Computed values

Formula & Symmetry & Case & Functional & Remark & Atomic volume [Å³ per atom] \\
\hline
Ca₄HfPtO₈ & P2/m & -4.5% biaxial strain in the (010) plane & PBEsol & - & 11.8 \\
TiPd₃Si₅ & Imm2 & - & MACE-MPA-0 (machine-learned potential) & - & 16.6 \\
Cs2Li4UO6 & P-3m1 & - & HSE06 & - & 14.7 \\
ordered CdS₀.₃₇₅Se₀.₅Te₀.₁₂₅ & P4/mmm & - & PBEsol & - & 22.1 \\
LaLu₃As₄ & Cmmm & - & PET-OMat-S (machine-learned potential) & - & 24.8 \\
TaRuCoNi & Pmmm & - & AM05 & - & 12.6 \\
NbW₂Pt₂Al₄ & C222 & at 4 GPa & PBEsol & - & 15.1 \\
copper metavanadate (CuV₂O₆) & P-1 & - & PBEsol & doubtful: the cell's symmetry or starting geometry may have kept it from a lower structure & 12.6 \\
SrLaRu₂Ge₂ & P4mm & - & PBEsol & - & 22.0 \\
InGa4AlP6 & Pmm2 & - & GFN1-xTB (tight binding) & - & 22.7 \\
Mn₂Ta₂CSi₂ & I4/mmm & - & LDA & - & 12.3 \\
InAl₅As₄Sb₂ & P3m1 & - & PBE0 & - & 25.7 \\